First-principles data

Within r2SCAN+rVV10 with HSE06 band edges, rutile RuO2(101)/orthorhombic BaMgF4(010) (remark: this method failed a lab check: a barrier's change between two metals on one substrate) is found to have an electron barrier height of 4.35 eV and a hole barrier height of 5.11 eV.

Within r2SCAN with HSE06 band edges, PdSb2 on c-BN(110) (remark: this method failed its lab check) is found to have an electron barrier height of 2.45 eV and a hole barrier height of 3.34 eV.

Within r2SCAN+rVV10 with HSE06 band edges, Pt(111) on top of CeO2(110) is found to have an electron barrier height of 1.21 eV.

TiRh3 in contact with c-BN(110) was studied in r2SCAN with HSE06 band edges (remark: this method failed its lab check), where its electron barrier height equals 3.04 eV and its hole barrier height equals 2.74 eV.

Within r2SCAN+rVV10 with HSE06 band edges, α-MoB(001)/trigonal ZrS2(0001) (remark: this method failed a lab check: a barrier's change between two metals on one substrate) is found to have an electron barrier height of 0.21 eV and a hole barrier height of 1.46 eV.

Within r2SCAN with HSE06 band edges, NiAl in contact with β-Ga2O3(010) (remark: this method failed its lab check) is found to have an electron barrier height of 0.34 eV and a hole barrier height of 3.84 eV.

R-3m Bi(0001) on I4/mmm Ca4P2O(101) was studied in r2SCAN+rVV10 with HSE06 band edges (remark: this method failed a lab check: a barrier's change between two metals on one substrate), where its electron barrier height equals 1.11 eV and its hole barrier height equals 0.93 eV.

Within r2SCAN with HSE06 band edges, OsB2 on GaN(10-10) (remark: this method failed its lab check) is found to have an electron barrier height of 0.58 eV and a hole barrier height of 2.57 eV.

Within r2SCAN with HSE06 band edges, MgAu in contact with BAs(001) (remark: this method failed its lab check) is found to have an electron barrier height of 1.44 eV and a hole barrier height of 0.32 eV.

Within r2SCAN+rVV10 with HSE06 band edges, Ir(001) on top of baddeleyite-type ZrO2(−111) is found to have an electron barrier height of 2.20 eV.

Within r2SCAN+rVV10 with HSE06 band edges, rhombohedral LaCuO3(01-12)/monoclinic As2Te3(001) (remark: this method failed a lab check: a barrier's change between two metals on one substrate) is found to have an electron barrier height of 0.55 eV and a hole barrier height of 0.11 eV.

CoSi in contact with Si(110), with segregated Te was studied in r2SCAN with HSE06 band edges (remark: this method failed its lab check), where its electron barrier height equals 0.28 eV and its hole barrier height equals 0.84 eV.

Pt2Ga3 on GaP(110) was studied in r2SCAN with HSE06 band edges (remark: this method failed its lab check), where its electron barrier height equals 1.39 eV and its hole barrier height equals 0.85 eV.

Within r2SCAN+rVV10 with HSE06 band edges, cubic ScSb(100)/cubic GaAs(110) (remark: this method failed a lab check: a barrier's change between two metals on one substrate) is found to have an electron barrier height of 0.93 eV and a hole barrier height of 0.37 eV.

rhombohedral Pt2Te3(0001)/rhombohedral CaSnF6(01-12) was studied in r2SCAN+rVV10 with HSE06 band edges (remark: this method failed a lab check: a barrier's change between two metals on one substrate), where its electron barrier height equals 1.30 eV and its hole barrier height equals 6.67 eV.

Within r2SCAN+rVV10 with HSE06 band edges, Sr(111) on ThO2(110) (fluorite structure) is found to have an electron barrier height of 1.36 eV.